Computed values

Formula; System; Functional; Remark; Result
gaseous MoO2(NH2); name: amidodioxomolybdenum; binary-encounter-Bethe (BEB) theory on G0W0 levels//ωB97X-D3(BJ); not checked against measurements; "electron-impact ionization rate coefficient (Maxwellian electrons, kT = 2 eV) 2.4e-16 m³/s; electron-impact ionization rate coefficient (Maxwellian electrons, kT = 3 eV) 2e-15 m³/s; electron-impact ionization rate coefficient (Maxwellian electrons, kT = 5 eV) 1.3e-14 m³/s; electron-impact ionization rate coefficient (Maxwellian electrons, kT = 10 eV) 6.9e-14 m³/s"
gaseous Zn(CF3)2; name: bis(trifluoromethyl)zinc; binary-encounter-Bethe (BEB) theory on G0W0 levels//ωB97X-D3(BJ); not checked against measurements; "electron-impact ionization rate coefficient (Maxwellian electrons, kT = 2 eV) 5.4e-17 m³/s; electron-impact ionization rate coefficient (Maxwellian electrons, kT = 3 eV) 6.9e-16 m³/s; electron-impact ionization rate coefficient (Maxwellian electrons, kT = 5 eV) 6.9e-15 m³/s; electron-impact ionization rate coefficient (Maxwellian electrons, kT = 10 eV) 5.3e-14 m³/s"
gaseous EtCHO; name: propanal; binary-encounter-Bethe (BEB) theory on G0W0 levels//ωB97X-D3(BJ); not checked against measurements; "electron-impact ionization rate coefficient (Maxwellian electrons, kT = 2 eV) 1.2e-16 m³/s; electron-impact ionization rate coefficient (Maxwellian electrons, kT = 3 eV) 1.2e-15 m³/s; electron-impact ionization rate coefficient (Maxwellian electrons, kT = 5 eV) 9.3e-15 m³/s; electron-impact ionization rate coefficient (Maxwellian electrons, kT = 10 eV) 5.6e-14 m³/s"
gaseous SnClI; name: chloroiodotin; binary-encounter-Bethe (BEB) theory on G0W0 levels//ωB97X-D3(BJ); not checked against measurements; "electron-impact ionization rate coefficient (Maxwellian electrons, kT = 2 eV) 7.1e-16 m³/s; electron-impact ionization rate coefficient (Maxwellian electrons, kT = 3 eV) 5.1e-15 m³/s; electron-impact ionization rate coefficient (Maxwellian electrons, kT = 5 eV) 2.8e-14 m³/s; electron-impact ionization rate coefficient (Maxwellian electrons, kT = 10 eV) 1.2e-13 m³/s"
gaseous InCl(AsH3); name: (arsine)chloroindium; binary-encounter-Bethe (BEB) theory on G0W0 levels//ωB97X-D3(BJ); not checked against measurements; "electron-impact ionization rate coefficient (Maxwellian electrons, kT = 2 eV) 6.4e-16 m³/s; electron-impact ionization rate coefficient (Maxwellian electrons, kT = 3 eV) 4.6e-15 m³/s; electron-impact ionization rate coefficient (Maxwellian electrons, kT = 5 eV) 2.6e-14 m³/s; electron-impact ionization rate coefficient (Maxwellian electrons, kT = 10 eV) 1.2e-13 m³/s"
gaseous Ru(allyl)Br(CO)2; name: (allyl)bromodicarbonylruthenium; binary-encounter-Bethe (BEB) theory on G0W0 levels//ωB97X-D3(BJ); not checked against measurements; "electron-impact ionization rate coefficient (Maxwellian electrons, kT = 2 eV) 1e-15 m³/s; electron-impact ionization rate coefficient (Maxwellian electrons, kT = 3 eV) 6.8e-15 m³/s; electron-impact ionization rate coefficient (Maxwellian electrons, kT = 5 eV) 3.8e-14 m³/s; electron-impact ionization rate coefficient (Maxwellian electrons, kT = 10 eV) 1.8e-13 m³/s"
gaseous InCl3(NHMe2); name: trichloro(dimethylamine)indium; binary-encounter-Bethe (BEB) theory on G0W0 levels//ωB97X-D3(BJ); not checked against measurements; "electron-impact ionization rate coefficient (Maxwellian electrons, kT = 2 eV) 4.4e-16 m³/s; electron-impact ionization rate coefficient (Maxwellian electrons, kT = 3 eV) 4.1e-15 m³/s; electron-impact ionization rate coefficient (Maxwellian electrons, kT = 5 eV) 2.9e-14 m³/s; electron-impact ionization rate coefficient (Maxwellian electrons, kT = 10 eV) 1.5e-13 m³/s"
gaseous InCl(NEtMe); name: chloro(ethylmethylamido)indium; binary-encounter-Bethe (BEB) theory on G0W0 levels//ωB97X-D3(BJ); not checked against measurements; "electron-impact ionization rate coefficient (Maxwellian electrons, kT = 2 eV) 7.8e-16 m³/s; electron-impact ionization rate coefficient (Maxwellian electrons, kT = 3 eV) 5.4e-15 m³/s; electron-impact ionization rate coefficient (Maxwellian electrons, kT = 5 eV) 3.1e-14 m³/s; electron-impact ionization rate coefficient (Maxwellian electrons, kT = 10 eV) 1.5e-13 m³/s"
gaseous WHF4; name: tetrafluorohydridotungsten; binary-encounter-Bethe (BEB) theory on G0W0 levels//ωB97X-D3(BJ); not checked against measurements; "electron-impact ionization rate coefficient (Maxwellian electrons, kT = 2 eV) 7.6e-17 m³/s; electron-impact ionization rate coefficient (Maxwellian electrons, kT = 3 eV) 7.5e-16 m³/s; electron-impact ionization rate coefficient (Maxwellian electrons, kT = 5 eV) 6.5e-15 m³/s; electron-impact ionization rate coefficient (Maxwellian electrons, kT = 10 eV) 4.4e-14 m³/s"
gaseous NbCl4(OSiMe3); name: tetrachloro(trimethylsiloxo)niobium; binary-encounter-Bethe (BEB) theory on Hartree-Fock orbitals with an ωB97M-V threshold; not checked against measurements; "electron-impact ionization rate coefficient (Maxwellian electrons, kT = 2 eV) 3.4e-16 m³/s; electron-impact ionization rate coefficient (Maxwellian electrons, kT = 3 eV) 3.7e-15 m³/s; electron-impact ionization rate coefficient (Maxwellian electrons, kT = 5 eV) 3e-14 m³/s; electron-impact ionization rate coefficient (Maxwellian electrons, kT = 10 eV) 1.8e-13 m³/s"
gaseous Zr(NCO)(NMe2)3; name: tris(dimethylamido)(isocyanato)zirconium; binary-encounter-Bethe (BEB) theory on Hartree-Fock orbitals with an ωB97M-V threshold; not checked against measurements; "electron-impact ionization rate coefficient (Maxwellian electrons, kT = 2 eV) 1.2e-15 m³/s; electron-impact ionization rate coefficient (Maxwellian electrons, kT = 3 eV) 7.5e-15 m³/s; electron-impact ionization rate coefficient (Maxwellian electrons, kT = 5 eV) 4.2e-14 m³/s; electron-impact ionization rate coefficient (Maxwellian electrons, kT = 10 eV) 2.1e-13 m³/s"
gaseous PH2(NH2); name: aminophosphine; binary-encounter-Bethe (BEB) theory on G0W0 levels//ωB97X-D3(BJ); not checked against measurements; "electron-impact ionization rate coefficient (Maxwellian electrons, kT = 2 eV) 2.6e-16 m³/s; electron-impact ionization rate coefficient (Maxwellian electrons, kT = 3 eV) 2e-15 m³/s; electron-impact ionization rate coefficient (Maxwellian electrons, kT = 5 eV) 1.2e-14 m³/s; electron-impact ionization rate coefficient (Maxwellian electrons, kT = 10 eV) 5.7e-14 m³/s"
gaseous Te(NHMe)(NEtMe); name: (ethylmethylamido)(methylamido)tellurium; binary-encounter-Bethe (BEB) theory on G0W0 levels//ωB97X-D3(BJ); not checked against measurements; "electron-impact ionization rate coefficient (Maxwellian electrons, kT = 2 eV) 1.3e-15 m³/s; electron-impact ionization rate coefficient (Maxwellian electrons, kT = 3 eV) 7.7e-15 m³/s; electron-impact ionization rate coefficient (Maxwellian electrons, kT = 5 eV) 4e-14 m³/s; electron-impact ionization rate coefficient (Maxwellian electrons, kT = 10 eV) 1.8e-13 m³/s"
gaseous GaCl(NMe2); name: chloro(dimethylamido)gallium; binary-encounter-Bethe (BEB) theory on Hartree-Fock orbitals with an ωB97M-V threshold; not checked against measurements; "electron-impact ionization rate coefficient (Maxwellian electrons, kT = 2 eV) 4.9e-16 m³/s; electron-impact ionization rate coefficient (Maxwellian electrons, kT = 3 eV) 3.4e-15 m³/s"
gaseous SiH3(OEt); name: ethoxysilane; binary-encounter-Bethe (BEB) theory on G0W0 levels//ωB97X-D3(BJ); not checked against measurements; "electron-impact ionization rate coefficient (Maxwellian electrons, kT = 2 eV) 1.6e-16 m³/s; electron-impact ionization rate coefficient (Maxwellian electrons, kT = 3 eV) 1.7e-15 m³/s; electron-impact ionization rate coefficient (Maxwellian electrons, kT = 5 eV) 1.3e-14 m³/s; electron-impact ionization rate coefficient (Maxwellian electrons, kT = 10 eV) 7.5e-14 m³/s"
gaseous Cu(Me-amd)2; name: bis(N,N'-dimethylacetamidinato)copper; binary-encounter-Bethe (BEB) theory on G0W0 levels//ωB97X-D3(BJ); not checked against measurements; "electron-impact ionization rate coefficient (Maxwellian electrons, kT = 2 eV) 1.6e-15 m³/s; electron-impact ionization rate coefficient (Maxwellian electrons, kT = 3 eV) 9.6e-15 m³/s; electron-impact ionization rate coefficient (Maxwellian electrons, kT = 5 eV) 5.2e-14 m³/s; electron-impact ionization rate coefficient (Maxwellian electrons, kT = 10 eV) 2.5e-13 m³/s"
gaseous POF3; name: phosphoryl fluoride; binary-encounter-Bethe (BEB) theory on G0W0 levels//ωB97X-D3(BJ); not checked against measurements; "electron-impact ionization rate coefficient (Maxwellian electrons, kT = 2 eV) 2.1e-17 m³/s; electron-impact ionization rate coefficient (Maxwellian electrons, kT = 3 eV) 3.1e-16 m³/s; electron-impact ionization rate coefficient (Maxwellian electrons, kT = 5 eV) 3.5e-15 m³/s; electron-impact ionization rate coefficient (Maxwellian electrons, kT = 10 eV) 2.8e-14 m³/s"
gaseous MoF5(NH2); name: amidopentafluoromolybdenum; binary-encounter-Bethe (BEB) theory on G0W0 levels//ωB97X-D3(BJ); not checked against measurements; "electron-impact ionization rate coefficient (Maxwellian electrons, kT = 2 eV) 5.4e-17 m³/s; electron-impact ionization rate coefficient (Maxwellian electrons, kT = 3 eV) 7.6e-16 m³/s; electron-impact ionization rate coefficient (Maxwellian electrons, kT = 5 eV) 7.7e-15 m³/s; electron-impact ionization rate coefficient (Maxwellian electrons, kT = 10 eV) 5.7e-14 m³/s"
gaseous Si(OMe)3(Me-amd); name: (N,N'-dimethylacetamidinato)trimethoxysilane; binary-encounter-Bethe (BEB) theory on Hartree-Fock orbitals with an ωB97M-V threshold; not checked against measurements; "electron-impact ionization rate coefficient (Maxwellian electrons, kT = 2 eV) 5.9e-16 m³/s; electron-impact ionization rate coefficient (Maxwellian electrons, kT = 3 eV) 4.5e-15 m³/s; electron-impact ionization rate coefficient (Maxwellian electrons, kT = 5 eV) 3e-14 m³/s; electron-impact ionization rate coefficient (Maxwellian electrons, kT = 10 eV) 1.7e-13 m³/s"
gaseous IrMe(CO)4; name: tetracarbonyl(methyl)iridium; binary-encounter-Bethe (BEB) theory on G0W0 levels//ωB97X-D3(BJ); not checked against measurements; "electron-impact ionization rate coefficient (Maxwellian electrons, kT = 2 eV) 5.8e-16 m³/s; electron-impact ionization rate coefficient (Maxwellian electrons, kT = 3 eV) 4.2e-15 m³/s; electron-impact ionization rate coefficient (Maxwellian electrons, kT = 5 eV) 2.6e-14 m³/s; electron-impact ionization rate coefficient (Maxwellian electrons, kT = 10 eV) 1.4e-13 m³/s"
gaseous Si(NH3); name: amminesilicon; binary-encounter-Bethe (BEB) theory on G0W0 levels//ωB97X-D3(BJ); not checked against measurements; "electron-impact ionization rate coefficient (Maxwellian electrons, kT = 2 eV) 2.2e-15 m³/s; electron-impact ionization rate coefficient (Maxwellian electrons, kT = 3 eV) 9.1e-15 m³/s; electron-impact ionization rate coefficient (Maxwellian electrons, kT = 5 eV) 3.2e-14 m³/s; electron-impact ionization rate coefficient (Maxwellian electrons, kT = 10 eV) 9.9e-14 m³/s"
gaseous PCl2(NiPr2); name: dichloro(diisopropylamino)phosphine; binary-encounter-Bethe (BEB) theory on Hartree-Fock orbitals with an ωB97M-V threshold; not checked against measurements; "electron-impact ionization rate coefficient (Maxwellian electrons, kT = 2 eV) 5.2e-16 m³/s; electron-impact ionization rate coefficient (Maxwellian electrons, kT = 3 eV) 4.4e-15 m³/s; electron-impact ionization rate coefficient (Maxwellian electrons, kT = 5 eV) 3.1e-14 m³/s; electron-impact ionization rate coefficient (Maxwellian electrons, kT = 10 eV) 1.7e-13 m³/s"
gaseous HfCl(OH); name: chloro(hydroxo)hafnium; binary-encounter-Bethe (BEB) theory on G0W0 levels//ωB97X-D3(BJ); "not checked against measurements; the spin-orbit correction may lower a closed shell slightly too much"; "electron-impact ionization rate coefficient (Maxwellian electrons, kT = 2 eV) 1.1e-15 m³/s; electron-impact ionization rate coefficient (Maxwellian electrons, kT = 3 eV) 5.6e-15 m³/s; electron-impact ionization rate coefficient (Maxwellian electrons, kT = 5 eV) 2.5e-14 m³/s; electron-impact ionization rate coefficient (Maxwellian electrons, kT = 10 eV) 9.9e-14 m³/s"
gaseous SnCl4(OMe2); name: tetrachloro(dimethyl ether)tin; binary-encounter-Bethe (BEB) theory on G0W0 levels//ωB97X-D3(BJ); not checked against measurements; "electron-impact ionization rate coefficient (Maxwellian electrons, kT = 2 eV) 4e-16 m³/s; electron-impact ionization rate coefficient (Maxwellian electrons, kT = 3 eV) 4.1e-15 m³/s; electron-impact ionization rate coefficient (Maxwellian electrons, kT = 5 eV) 3e-14 m³/s; electron-impact ionization rate coefficient (Maxwellian electrons, kT = 10 eV) 1.7e-13 m³/s"